{"formula": "Al8Cu4Ba", "sg": "I4/mmm", "xc": "DFT (r2SCAN)", "remark": "metallic, and in good metals electrons carry most of the heat", "ratio of bulk to shear moduli (K/G)": 1.45, "longitudinal elastic wave velocity (vl) [km s⁻¹]": 6.11, "shear wave velocity [km s⁻¹]": 3.66, "average sound speed v_avg [km s⁻¹]": 4.05, "Debye characteristic temperature [K]": 479, "minimum phonon thermal conductivity [W/(m K)]": 1.2}
{"formula": "ordered In0.5GaAl0.5O3", "sg": "C2/c", "xc": "DFT (r2SCAN)", "ratio of bulk to shear moduli (K/G)": 2.30, "longitudinal elastic wave velocity (vl) [km s⁻¹]": 7.11, "shear wave velocity [km s⁻¹]": 3.73, "average sound speed v_avg [km s⁻¹]": 4.17, "Debye characteristic temperature [K]": 558, "minimum phonon thermal conductivity [W/(m K)]": 1.6}
{"formula": "Ag4SrSb2", "sg": "R-3m", "xc": "DFT (r2SCAN)", "remark": "metallic, and in good metals electrons carry most of the heat", "ratio of bulk to shear moduli (K/G)": 4.39, "longitudinal elastic wave velocity (vl) [km s⁻¹]": 3.12, "shear wave velocity [km s⁻¹]": 1.30, "average sound speed v_avg [km s⁻¹]": 1.48, "Debye characteristic temperature [K]": 153, "minimum phonon thermal conductivity [W/(m K)]": 0.39}
{"formula": "W2AlB2", "sg": "P4/mbm", "xc": "DFT (r2SCAN)", "remark": "metallic, and in good metals electrons carry most of the heat", "ratio of bulk to shear moduli (K/G)": 1.74, "longitudinal elastic wave velocity (vl) [km s⁻¹]": 6.49, "shear wave velocity [km s⁻¹]": 3.70, "average sound speed v_avg [km s⁻¹]": 4.11, "Debye characteristic temperature [K]": 553, "minimum phonon thermal conductivity [W/(m K)]": 1.6}
{"formula": "Zn2Au4AgSi", "sg": "R-3m", "xc": "DFT (r2SCAN)", "remark": "metallic, and in good metals electrons carry most of the heat", "ratio of bulk to shear moduli (K/G)": 8.44, "longitudinal elastic wave velocity (vl) [km s⁻¹]": 3.09, "shear wave velocity [km s⁻¹]": 0.99, "average sound speed v_avg [km s⁻¹]": 1.12, "Debye characteristic temperature [K]": 131, "minimum phonon thermal conductivity [W/(m K)]": 0.43}
{"formula": "Y2NiPd", "sg": "P21/m", "xc": "DFT (r2SCAN)", "remark": "metallic, and in good metals electrons carry most of the heat", "ratio of bulk to shear moduli (K/G)": 3.45, "longitudinal elastic wave velocity (vl) [km s⁻¹]": 4.16, "shear wave velocity [km s⁻¹]": 1.90, "average sound speed v_avg [km s⁻¹]": 2.14, "Debye characteristic temperature [K]": 231, "minimum phonon thermal conductivity [W/(m K)]": 0.58}
{"formula": "PdLa3Si2", "sg": "Pnma", "xc": "DFT (r2SCAN)", "remark": "metallic, and in good metals electrons carry most of the heat", "ratio of bulk to shear moduli (K/G)": 1.95, "longitudinal elastic wave velocity (vl) [km s⁻¹]": 4.00, "shear wave velocity [km s⁻¹]": 2.20, "average sound speed v_avg [km s⁻¹]": 2.46, "Debye characteristic temperature [K]": 244, "minimum phonon thermal conductivity [W/(m K)]": 0.52}
{"formula": "PtNp", "sg": "Cmcm", "xc": "DFT (r2SCAN)", "remark": "metallic, and in good metals electrons carry most of the heat", "ratio of bulk to shear moduli (K/G)": 3.59, "longitudinal elastic wave velocity (vl) [km s⁻¹]": 3.06, "shear wave velocity [km s⁻¹]": 1.38, "average sound speed v_avg [km s⁻¹]": 1.56, "Debye characteristic temperature [K]": 162, "minimum phonon thermal conductivity [W/(m K)]": 0.40}